Calculated properties

Q: What does r2SCAN-D4//ωB97X-D3(BJ) give for the reaction VO(NH2)(g) + e⁻ → VO⁻(g) + NH2(g) (remark: not checked against measurements)?
A: The thermochemical reaction threshold ΔE(0 K) is 2.32 eV.

Q: What does HSE06 + one-dimensional multiphonon theory give for substitutional Pd on the Si site (PdSi) in zinc blende Si0.5Ge0.5 (F-43m) (atomically ordered alloy, net magnetization 1 μB/cell (q = +1), 0 μB/cell (q = 0)) (remark: the same atoms are lower as another defect; the spin is unsure; from an extrapolated curve; near or past the s-wave limit, so it only shows fast capture; such values missed their lab check badly, and real capture can be far faster)?
A: The σp(T = 300 K) for direct multiphonon capture of a hole at a defect of charge 0 is 3.4e-14 cm², the σp(T = 150 K) for direct multiphonon capture of a hole at a defect of charge 0 is 3.2e-14 cm², the σp(T = 450 K) for direct multiphonon capture of a hole at a defect of charge 0 is 3e-14 cm², the Cp (300 K, direct multiphonon capture, defect charge q = 0 before capture) is 5.8e-07 cm³/s and the apparent activation energy Eσ for hole capture at charge 0, from the cross-section near 300 K is 0.00 eV.

Task: estimate the TASK result for a stack of pseudomorphic Ge on Si0.25Ge0.75(001) (IF1) (remark: not checked against measurements).
Answer: conduction band offset (CBM of Si0.25Ge0.75 less that of Ge) -0.13 eV

Task: estimate the HSE06 on r2SCAN geometries result for an In atom (neighbours O at 2.09, 2.10, 2.16, 2.19 and 2.23 Å; nearest metal In at 3.12 Å; 4.32 Å from the defect) at an O vacancy (charge +1; the missing O was bonded to 3 In; nearest metals In at 1.8 Å, In at 2.1 Å, In at 2.3 Å, In at 3.1 Å and Ga at 3.3 Å) in amorphous In-Ga-Zn oxide (In:Ga:Zn = 2:1:1) (remark: not checked against measurements; a learned potential made the glass; it may ionize in a larger cell; this method's Ga and In couplings were 30 to 70% too small in two measured radicals; the isotropic part lacks core polarization; this form is never the stable one in HSE06).
Answer: isotropic hyperfine constant A_iso of ¹¹⁵In 177 MHz, smallest-magnitude principal value of the ¹¹⁵In hyperfine tensor 174 MHz, second-strongest principal hyperfine coupling to the indium-115 nucleus 175 MHz and largest-magnitude eigenvalue of the In-115 hyperfine matrix 182 MHz